When WVCN (space group P3m1) (keeping the NbWCN lattice) is calculated with PBEsol, the calculated energy gap is 0.0 eV.
We ran PBEsol on PbSi5C6 (space group P3m1) (remark: doubtful: the gap is so narrow that the bands may be crossed or inverted) and found that its calculated energy gap is 0.1 eV.